LuHfFe₄ [F4̄3m], transition: Curie / PBE linear response, Monte Carlo / TC (linear response): 833 K
KLaRu₂O₆ [Imm2], transition: Curie / r²SCAN linear response, Monte Carlo / TC (linear response): 524 K
YFe₂Br [P3̄m1], transition: Curie / LDA linear response, Monte Carlo / TC (linear response): 208 K
YCo5 [P6/mmm], transition: Curie / PBE linear response, Monte Carlo / TC (linear response): 1097 K [expt.: Curie temperature = 980 K (hexagonal)]